AlCu₂FeO₄(11-20) slab in P-3m1, 4.2 Å slab
functional: PET-OMat-S (machine-learned potential)
γ_surf: 1.2 J/m2

RhIn2 in Fm-3m, (111) surface, 14.5 Å film
functional: HSE06
remark: doubtful: it includes the strain energy of another functional's geometry
γ_surf: 0.9 J/m2

Al₃CoCu₂(11-20) slab in P3m1, 8.2 Å slab
functional: HSE06
remark: doubtful: it includes the strain energy of another functional's geometry
γ_surf: 1.3 J/m2

YNbSn in P4/nmm, (100) surface, 8.3 Å film
functional: r2SCAN+rVV10
γ_surf: 1.7 J/m2